Compound & Space group & Case & Functional & Remark & Result \\
\hline
an O vacancy near the interface of Al2O3 on In0.5Ga0.5As(110) & - & 0.3 Å into the amorphous Al2O3 from interface 1, the upper (110) face of In0.5Ga0.5As against Al2O3 & TASK & one site in one model; shallow levels aren't counted; includes a wider rearrangement of the stack & defect charge q stable over the whole In$_{0.5}$Ga$_{0.5}$As bandgap 0.00 e \\
added helium atom in amorphous WSi$_{2}$ & - & in one cell, at the most stable site, with nearby atoms Si 2.50, Si 2.50, Si 2.58, Si 2.59, Si 2.61, Si 2.62, Si 2.62, W 2.94, W 2.95, W 3.32, W 3.32, W 3.52 Å away, without zero-point energy & r2SCAN meta-GGA & not checked against measurements; a learned potential made the glass & solution energy at the most stable site per atom, from He gas 1.27 eV \\
clean molybdenum (110) surface & - & ordered monolayer of the alcohol C10H5F17O (R-OH → RO* + ½ H2, R = 1H,1H,2H,2H-perfluorodecyl) & r2SCAN+rVV10 on rev-vdW-DF2 geometries & not checked against measurements; a small difference, which magnifies errors & differential reaction energy per molecule from 2.38 to 2.86 molecules/nm² (negative = favorable) -3.0 eV; differential reaction energy per molecule from 2.86 to 3.58 molecules/nm² (negative = favorable) -2.7 eV \\
bare amorphous Al2O3 & - & surface Al atom (bonded to 3 O, and to N of the adsorbate; 0.2 Å below the adsorbate-free surface's top heavy atom) beside intact adsorbed HNMe2, coverage 0.90 per nm² & r2SCAN ΔSCF on r2SCAN+rVV10 geometries & one small patch, and a learned potential made the glass; its calibration, in a metal, may not carry over & Al 2p3/2 BE (vs. E$_{vac}$ of the adsorbate-free surface, one-point calibration to experiment) 79.14 eV \\
Ga-Zn-O in the amorphous phase (Ga:Zn at. ratio 1:2) & - & O atom (bonded to 1 Ga and 3 Zn; 2.46 Å from the defect) at an O vacancy (charge 0; the missing O was bonded to 1 Ga and 2 Zn; nearest metals Ga at 1.5 Å, Zn at 1.5 Å, Zn at 1.9 Å, Ga at 3.0 Å and Zn at 3.3 Å) & LAK on r2SCAN geometries & such values missed their lab check; a learned potential made the glass & NQCC C_Q for ¹⁷O -2.74 MHz \\
SiClI$_{3}$* → SiClI$_{2}$* + I* on Si-terminated HfSi(210) (b < c < a) & - & - & optB88-vdW//rev-vdW-DF2 & the same calculation in rev-vdW-DF2 missed its lab check; an adsorbate has partly split; a pose with a barely broken bond is lower; it probably has a faster way to split & intrinsic activation energy of the surface step, from the adsorbed reactant 0.00 eV \\
HfSiO4 & I41/amd & N on O's site, net spin 1 μB at charge 0 and 0 μB at charge -1 & r2SCAN meta-GGA & such values missed their lab check & emission FWHM at 0 K for electron capture in charge state 0 0.56 eV \\
beta-Si$_{3}$N$_{4}$ & P6$_{3}$/m & Si-Mg pair ($\mathrm{Si_{N}}$–$\mathrm{Mg_{Si}}$), on the N site with 3 Si neighbours at a mean 1.73 Å, net spin 0 μB at charge +1 and 1 μB at charge 0 & r2SCAN meta-GGA & such values missed their lab check & emission FWHM at 0 K for electron capture in charge state +1 0.54 eV; spectral width of the emission at T = 0 K (h⁺ capture, initial q = 0) 0.52 eV \\
α-cristobalite SiO$_{2}$(101) slab with 4.9 single Si–OH groups per square nanometer of surface & - & reaction O-Si(OEt)3* + N2H4 → O-Si(OEt)2(NHNH2)* + EtOH (co-reactant's ligand exchange; following O-H* + Si(OEt)4 → O-Si(OEt)3* + EtOH; the grafted Si is bonded to one O of the surface), 1.63 nm² cell & r2SCAN+rVV10 & - & final-state Si–N bond length (new bond) 1.73 angstrom; final-state H–O bond length (new bond) 0.98 angstrom \\
AlSb (F-43m) with Cd on 6.25% of the Al sites (1.1×10²¹ cm⁻³) & - & periodic array of neutral dopants, at the undoped r2SCAN+rVV10 lattice, no spin-orbit coupling & HSE06 on r2SCAN geometries & not checked against measurements & free-hole-to-acceptor ratio p/N$_{A}$ 1; calculated forbidden energy gap of the dopant-free host 1.738 eV \\
vacancy-compensated Y-doped HfO$_{2}$ in the antipolar Pbca structure, 6.25% Y on cation sites, 1.56% V_O on O sites & - & clamped to the polar phase's (001) plane at +3% biaxial strain, in its own lowest orientation, one quasi-random Hf30Y2O63 cell & r2SCAN meta-GGA & not checked against measurements & minimum pseudocubic lattice parameter 4.924 angstrom; middle pseudocubic lattice parameter 5.197 angstrom; longest pseudocubic lattice parameter 5.419 angstrom \\
monoclinic ZrO2 & P21/c & Al on Zr's site next to Ge on Zr's site, charge -1 & r2SCAN meta-GGA & such values missed their lab check & O 1s initial-state CLS (binding-energy scale, perfect-crystal reference) of one atom at a distance of 2.9 Å from the defect centre -0.37 eV; O 1s initial-state CLS (binding-energy scale, perfect-crystal reference) of one atom at a distance of 3.0 Å from the defect centre -0.44 eV; O 1s initial-state CLS (binding-energy scale, perfect-crystal reference) of one atom at a distance of 3.4 Å from the defect centre -0.88 eV; O 1s BE shift vs. the defect-free crystal in the initial-state approximation (single atom 3.8 Å from the defect centre, 3rd highest in value of 3 environments at this distance) -0.51 eV; initial-state O 1s core-level binding energy shift relative to the pristine crystal for an atom 3.8 Å from the defect center (2nd highest value among 3 inequivalent site types at that distance) -0.37 eV; initial-state O 1s core-level binding-energy shift relative to the perfect crystal (single atom 3.8 Å from the defect center, highest value among 3 inequivalent sites at that distance) 0.24 eV \\
O vacancy filled by one H in amorphous In-Ga-Zn oxide, In:Ga:Zn atomic ratio 3:2:1 & - & - & HSE06 hybrid DFT & a learned potential made the glass; not checked against measurements; in r2SCAN it would probably ionise first at some sites & σ of the lowest single-hop energy barrier over sites, metal-bound H → hydroxyl, charge +1 0.31 eV \\
the aqueous cleavage of the Si-N bond of SiF3-NHSiF3 (a cluster model of silicon nitride) by H3PO4 & - & 3 further explicit waters, etchant at 1 mol/L, associative path & ωB97M-V/C-PCM//B3LYP-D4 & this method missed its lab check & Gibbs free energy of the reactant complex relative to the separated reactants at 25 °C 32.8 kJ mol⁻¹; relative Gibbs free energy of TS1 (Si-O bond forming and 2 H transfers, 25 °C, separated reactants set to zero) 39.1 kJ mol⁻¹; Gibbs energy change from the separated reactants to the first intermediate (adduct) at 25 °C -13.5 kJ mol⁻¹; G(TS2) − ΣG(isolated reactants) for the Si–O bond-forming step at 25 °C 16.9 kJ mol⁻¹; G$_{rel}$ of intermediate 2 (adduct, 25 °C, reference: reactants at infinite separation) 9.9 kJ mol⁻¹; Gibbs free energy of TS3 (H transfer) relative to the separated reactants at 25 °C 31.5 kJ mol⁻¹ \\
unfunctionalized RuO$_{2}$(110) & - & ordered monolayer of the sulfonic acid C12H26O3S (R-SO3H → RSO3* + H*, R = dodecyl, H* on a surface anion) & r2SCAN+rVV10 on rev-vdW-DF2 geometries & this kind of calculation missed its lab check; r2SCAN+rVV10's magnetism here may be an artefact; at one density or more, not every molecule is bonded to the surface; at one density or more, protons moved, so the layer isn't quite the equation's product; at one density or more, without spin, though the layer may be magnetic & most stable coverage by energy per molecule (among 2.55, 3.4 and 5.1) 2.55 molecules/nm² \\
Zn_4 on clean GaN(10-10) & - & unreacted with the surface & DFT (PBEsol) & the same calculation in r2SCAN+rVV10 missed its lab check & E$_{upright}$/heaped − E$_{flat}$ 0.77 eV \\